Simulation summary

- Mg2Pb3S5 [C2/m], Bi substituting for Pb (site 1 of 2), 1 in 12: r2SCAN (remark: doubtful) net spin moment of the cell 0.335 μB, largest spin moment on one atom 0.029 μB
- BiSbOS2 [Cmme, No. 67], As substitutional on S (4-fold site), substituted fraction x = 1/12: DD-RSH-CAM (remark: doubtful) net spin moment of the cell 1 μB
- La2HfO5 [C2/c], Cl substituting for O (site 1 of 3), 2.5% Cl: r2SCAN net spin moment of the cell 1 μB, largest spin moment on one atom 0.054 μB
- InAl5P2As4 [P3m1, No. 156], neutral vacant In site, 48-atom supercell: vdW-DF2 net spin moment of the cell 1.069 μB, largest spin moment on one atom 0.543 μB
- wurtzite GaP [P6_3mc, No. 186], Ni substitutional on Ga, substituted fraction x = 1/18: LDA (remark: doubtful: the moment doesn't fit the electron count, so bands are partly filled on this k-mesh) net spin moment of the cell 0.886 μB, largest spin moment on one atom 0.376 μB
- Na3VO3S [R3c, No. 161], Cl substitutional on S, substituted fraction x = 1/4: WC net spin moment of the cell 1 μB, largest spin moment on one atom 0.735 μB
- thortveitite-type In2Si2O7, Ru substitutional on In, substituted fraction x = 1/6: AM05 net spin moment of the cell 1 μB, largest spin moment on one atom 0.789 μB
- Zn2TiO4 [Fd-3m, No. 227], neutral Ti-on-Zn antisite, 28-atom supercell: LDA net spin moment of the cell 2 μB, largest spin moment on one atom 0.909 μB
- GeS2 [P4_2/nmc, No. 137], In substitutional on Ge, substituted fraction x = 1/18: HSE06+D3(BJ) (remark: doubtful) net spin moment of the cell 1 μB
- Pb4AsI5 [P-1, No. 2], neutral vacant Pb site (next to 1 As and 5 I), 30-atom supercell: r2SCAN (remark: doubtful: the moment doesn't fit the electron count, so bands are partly filled on this k-mesh) net spin moment of the cell 0.500 μB, largest spin moment on one atom 0.198 μB
- perovskite CaTiO3 [Pnma, No. 62], Bi substitutional on Ti, substituted fraction x = 1/8: HSE06 (remark: doubtful) net spin moment of the cell 0.500 μB, largest spin moment on one atom 0.088 μB
- YFe4As2 [P42/mnm], Ge substituting for As, 1 in 8: SOGGA (remark: doubtful) net spin moment of the cell 35.3 μB
- SrSc2O4 [Cmcm, No. 63], Pb substitutional on Sc, substituted fraction x = 1/12: MS-PBEl net spin moment of the cell 0.999 μB, largest spin moment on one atom 0.259 μB
- MgCd5STe5 [P3m1, No. 156], Cl substitutional on S, substituted fraction x = 1/4: HSE06 (remark: doubtful) net spin moment of the cell 0.000 μB, largest spin moment on one atom 0.000 μB
- K2H2FeOF5 [C2/c, No. 15], neutral O interstitial, 44-atom supercell: r2SCAN net spin moment of the cell 20 μB, largest spin moment on one atom 4.140 μB
- InBiO4 [P2/c], neutral In-on-Bi antisite, 24-atom cell: rMS-RPBEl net spin moment of the cell 2 μB, largest spin moment on one atom 0.638 μB